First-principles data

r²SCAN predicts that PuNa5O4 (space group C2/m, monoclinic) has an absolute local spin moment on Pu including SOC of 3.32 μB.
r²SCAN gives MoAgTlO4 (space group P21/m, monoclinic) a hole effective mass at 3° from the a* axis of 0.90 m_e, a b-axis hole effective mass of 2.3 m_e and a hole effective mass at 3° from the c axis of 3.0 m_e.
r²SCAN gives In3AuBa3Ge2 (space group P-62m, hexagonal) an average partial charge on barium by Bader partitioning of 1.20 e, an average partial charge on gold by Bader partitioning of -1.17 e, an average partial charge on indium by Bader partitioning of 0.00 e and an average partial charge on germanium by Bader partitioning of -1.21 e.
r2SCAN+rVV10 predicts that Y8Te4SeS3 (space group R-3m) has an unscreened Drude ħω_p of 2.26 eV, a lowest principal unscreened plasma frequency of 1.29 eV, an energy of the lowest plasmon mode of 16.69 eV, an opaque-surface solar absorptance α_sol of 49 %, a VLT (10 nm film) of 43 % and a spectral width of the hyperbolic regime of 0.80 eV.